First-principles data

According to optB86b-vdW, SiTeI (C2/m) (remark: doubtful: it includes the strain energy of another functional's geometry) has an enthalpy of formation of -0.3 eV atom⁻¹.
According to PBEsol, Mg2SeTe (R3m) has an enthalpy of formation of -1.0 eV atom⁻¹.
According to PET-OMat-S (machine-learned potential), Ti2Zr2C3 (C2/m) has an enthalpy of formation of -0.8 eV atom⁻¹.
At the PBEsol level, InGa3Al2N6 (P31m) shows an enthalpy of formation of -0.8 eV atom⁻¹.
At the r2SCAN+SOC level, Al3CuMg3Ge2 (P-62m) shows an enthalpy of formation of -0.2 eV atom⁻¹.
At the HSE06 level, RuCa2H6 (Fm-3m) shows an enthalpy of formation of -0.7 eV atom⁻¹.
According to PET-OMat-S (machine-learned potential), Hf2N2Se (P6_3/mmc) has an enthalpy of formation of -1.7 eV atom⁻¹.
At the PBEsol+D3(BJ) level, a sheet of Ga2TeS (C2/m) (1 layer) (remark: doubtful: it includes the strain energy of another functional's geometry) shows an enthalpy of formation of -0.4 eV atom⁻¹.